crystal & symmetry & case & method & remark & result \\
\hline
BaPd2In2 & P4/nmm, No. 129 & - & r2SCAN+rVV10 & - & volumetric mass density 7.90 g cm⁻³; formation energy with respect to competing phases 23 meV per atom; atomization energy per atom 3.94 eV per atom; density of states at the Fermi level 0.57 per eV per atom \\
CuV2O6 & P-1 & - & r2SCAN+U with the gap of HSE06, with independent particles & - & 193 nm k value of the film 1.17; 193 nm refractive index (RI) of the film 2.31 \\
RaMnPF & P4/nmm, No. 129 & - & DFT-HSE06 & - & calculated E_gap 2.01 eV \\
MgHgO2 & R-3m, No. 166 & temperature: 300, mass of: Mg, mass: 175.0 & Boltzmann equation in r2SCAN, with Mg's mass set to 175 & - & off-diagonal share of the phonon thermal conductivity at 300 K from r2SCAN Boltzmann transport with one atomic species assigned a different mass 0.78 %; four-phonon scattering fraction for heat-carrying modes at 300 K from the Boltzmann transport equation with r2SCAN and an altered atomic mass for one element 11.8 %; mean free path Λ50 at which the normalized cumulative κ_lat reaches 0.5 (r²SCAN BTE, one element's mass modified, T = 300 K) 54.2 nm; κL along a at 300 K (BTE, r2SCAN, one element's mass modified) 12.45 W/m·K; κL along b at 300 K (r2SCAN, phonon BTE, modified mass for one element) 12.45 W/m·K; r²SCAN Boltzmann transport lattice thermal conductivity κ_lat along c at 300 K with an artificial mass for one element 25.60 W/m·K \\
Ti2NbPd & P4/mmm, No. 123 & - & G0W0 from r2SCAN & - & hot-electron lifetime at 2 eV (G0W0) 3.8 fs; inelastic mean free path of electrons at 2 eV from one-shot GW 1.0 nm; inelastic mean free path of electrons at 5 eV from one-shot GW 0.5 nm; inelastic lifetime τ of 2 eV holes in the G0W0 approximation 3.1 fs; G0W0 hole inelastic mean free path at 2 eV 1.0 nm \\
NbFeSb & F-43m & - & DFT-r2SCAN & - & highest principal lattice thermal conductivity (LTC) at 300 K from an r2SCAN phonon BTE calculation 30.56 W/m·K \\
CdAlBiTe & Pmn21 & (010) surface & r2SCAN+rVV10 & - & specific surface energy 0.34 J/m2 \\
(112) MgAlSi surface & Pnma, No. 62 & - & DFT-r2SCAN & - & specific surface energy 0.71 J/m2 \\
(110) HgCdBe2S4 surface & I-42m, No. 121 & - & r2SCAN+rVV10 & - & specific surface energy 0.58 J/m2 \\
BaSr3Ti4O12 & P4/mmm, No. 123 & - & DFT-HSE06 & without LO-TO splitting & top zone-centre optical mode 786 cm^-1 \\
AgTaS2 & P63/mmc, No. 194 & - & r2SCAN+rVV10 & - & elastic shear modulus 37 GPa; Young's modulus (Y) 99 GPa \\
LiPN2 & I-42d & - & DFT-r2SCAN & - & volumetric mass density 2.93 g cm⁻³; formation energy with respect to competing phases -210 meV per atom \\
ScHf2N3 & C2/m & - & r2SCAN, for the best-conducting or the mean polarisation & - & Epl of the lowest plasmon mode (best-conducting or average polarization) 2.84 eV \\
BiTe & P-3m1, No. 164 & - & r2SCAN+rVV10 & - & B0 32 GPa \\
SmNbB4 & Cmmm & - & DFT-r2SCAN & - & volumetric mass density 6.97 g cm⁻³; formation energy with respect to competing phases 96 meV per atom; density of states at the Fermi level 0.15 per eV per atom \\
(109) Pd4Cu3Al2 surface & I4/mmm, No. 139 & - & DFT-PBEsol & - & specific surface energy 1.69 J/m2 \\
(100) Ca3CoNb2O9 surface & P21/c, No. 14 & - & DFT-r2SCAN & - & specific surface energy 1.19 J/m2 \\
KNiAsO4 & R-3, No. 148 & temperature: 300, mass of: K, mass: 137.3 & Boltzmann equation in r2SCAN+U, with K's mass set to 137.3 & - & average phonon linewidth-to-frequency ratio at 300 K from the r2SCAN+U Boltzmann transport equation with the mass of one element modified 2.17 %; coherence fraction κC/κL at 300 K (r2SCAN+U, BTE, one element's mass changed) 6.66 %; τ_4ph⁻¹/τ_tot⁻¹ of heat-carrying modes (300 K, BTE, r²SCAN+U, modified mass for one element) 8.0 %; phonon mean free path at 50% cumulative lattice thermal conductivity at 300 K (BTE, r2SCAN+U, one element's mass changed) 71.5 nm \\
CuMg2AlSe4 & I-42m, No. 121 & - & r2SCAN+rVV10 & - & a-axis lattice thermal conductivity at 300 K (r2SCAN, phonon BTE) 6.01 W/m·K; κL along b at 300 K (r2SCAN, phonon BTE) 6.01 W/m·K; c-axis lattice thermal conductivity at 300 K from the Boltzmann transport equation with r2SCAN 5.82 W/m·K; mean free path above which phonons carry half of the heat at 300 K (Boltzmann transport, r²SCAN) 104.0 nm; isotopically pure average lattice thermal conductivity at 300 K (r2SCAN, BTE) 6.07 W/m·K; four-phonon scattering rate of heat-carrying phonons normalized to their total rate at 300 K (Boltzmann equation, r2SCAN functional) 18.2 % \\
delafossite CuFeO2 & R-3m & - & r2SCAN+U & - & mean free path at which the normalized cumulative κph reaches 0.5 at 300 K in r²SCAN+U BTE calculations 80.0 nm; Γ_4ph/Γ_total of heat-carrying phonons at 300 K (r2SCAN+U, BTE) 20.0 % \\
(10-1) SbAs3Te6 surface & P21/m, No. 11 & - & r2SCAN+D4 & - & specific surface energy 0.23 J/m2 \\
AgGaTe2 & I-42d, No. 122 & - & r2SCAN's bands fitted to HSE06's (with spin-orbit coupling) & - & energy gap Eg of the band structure used, at the HSE06+SOC level 0.99 eV \\
Y3Se2 & R-3m, No. 166 & - & r2SCAN+rVV10 & - & ΔEf -1.64 eV per atom \\
zircon-type YVO4 & - & - & r2SCAN+U & - & ΔEf -3.22 eV per atom \\